Calculated properties

crystal; case; method; remark; result
monoclinic ZrO2(-111), hydroxylated (4.5 bridging OH per nm²); reaction O-H* + Hf(MeCp)2Me(OMe) → O-Hf(MeCp)2Me* + MeOH (Hf(MeCp)2Me(OMe) = methoxo(methyl)bis(methylcyclopentadienyl)hafnium), surface cell area 1.33 nm²; r²SCAN+rVV10; -; "Bader charge of the reacting H atom at the transition state 0.62 e; Bader charge of the reacting Hf atom at the transition state 2.31 e"
amorphous Si3N4 with 4.3 NH2 and 4.3 NH per nm²; "reaction N-H* + HfCl4 → N-HfCl3* + HCl at a full inhibitor layer of 1,2-ethanedithiol (bound by ethanedithiol + NH2* → C2H5S2* + NH3; 3.4 per nm²), less one molecule per cell,, 1.16 nm² cell"; r²SCAN+rVV10; "an unconfirmed saddle; one patch of a glass that a learned potential made; the reference layer relaxed to a lower form; the slab has a lower form"; "Bader charge of the reacting H atom at the transition state 0.36 e; Bader charge of the reacting Hf atom at the transition state 2.44 e; Bader charge of the reacting Cl atom at the transition state -0.41 e"
hydroxylated MgO(111), 13.1 bridging OH/nm²; reaction OH* + MeSO3H → O3SMe* + H2O (surface group's replacement), 0.91 nm² supercell; r²SCAN+rVV10; "the saddle covers only a later part of the step; the saddle may be that of another motion"; Bader charge of the reacting H atom at the transition state 0.60 e
(0001) surface of GaN, hydrogen-terminated away from the reaction site; "reaction C2H5* → H* + C2H4(g) (β-hydride elimination; the group's β H atom goes to a surface Ga atom that is two bonds from its site) at two neighbouring top atoms (Ga-C2H5 and Ga-H), 0.75 ML H coverage, 1.05 nm² surface cell"; r²SCAN+rVV10; -; Bader charge of the reacting H atom at the transition state -0.34 e
a-SiO2 slab with 4.1 surface OH per nm²; "reaction O-H* + Ru(acac)3 → O-Ru(acac)2* + Hacac (Ru(acac)3 = tris(acetylacetonato)ruthenium) at a full inhibitor layer of bis(dimethylamino)dimethylsilane (bound by SiMe2(NMe2)2 + H* → SiC4H12N* + C2H7N; 2.1 per nm²), less one molecule per cell,, surface cell area 1.45 nm²"; r²SCAN+rVV10; "one patch of a glass that a learned potential made; the reference layer relaxed to a lower form; the slab has a lower form"; "Bader charge of the reacting H atom at the transition state 0.66 e; Bader charge of the reacting Ru atom at the transition state 1.67 e"
otherwise H-passivated 4H-SiC(0001); "reaction SiH3* → SiH2* + H* (decomposition of an adsorbed fragment; the group's H moves to a surface Si atom that is two bonds from its site) at two neighbouring top atoms (Si-SiH3 and bare Si), 0.98 nm² supercell"; r²SCAN+rVV10; -; Bader charge of the reacting H atom at the transition state -0.48 e
bare (0001) face of ruthenium; "reaction C4H10O3P* + H2O → BuPO3H2 + OH* at a full inhibitor layer of butylphosphonic acid (bound by BuPO3H2 → PC4H10O3* + ½ H2; 5.7 per nm²), surface cell area 1.57 nm²"; r²SCAN+rVV10; -; Bader charge of the reacting H atom at the transition state 0.65 e
hydroxylated m-HfO2(-111), OH_t = 2.3 nm⁻² and OH_br = 2.3 nm⁻² (t = terminal, br = bridging); reaction OH* + CF3COOH → O2CCF3* + H2O (surface group's replacement), 1.31 nm² supercell; r²SCAN+rVV10; "the saddle covers only a later part of the step; the saddle may be that of another motion"; Bader charge of the reacting H atom at the transition state 0.67 e